The Ga$_{\mathrm{Au}}^{×}$ defect in AuGaTiZn [Pmmm, #47] (32-atom simulation cell) was studied in r2SCAN, where its density of states N(E) averaged over approximately E$_{F}$ ± 0.4 eV equals 0.523 states/eV per atom. Within r2SCAN, Au3AgSn2 [Cmcm] is found to have a formation energy per atom of -0.06 eV per atom. Within r2SCAN+D3(BJ), the V$_{\mathrm{Pt}}^{×}$ defect (next to 10 Pt and 2 Sc) in Pt$_{7}$Sc [Fm$\bar{3}$m, #225] (32-atom simulation cell) is found to have a density of states N(E) averaged over approximately E$_{F}$ ± 0.4 eV of 0.868 states/eV per atom. Within PBEsol, the V$_{\mathrm{O}}^{×}$ defect (3-fold site) in Al$_{3}$O$_{7}$P [R3m, #160] (relative to the pure elements, supercell of 33 atoms) is found to have an E$_{f}$ of 6.98 eV.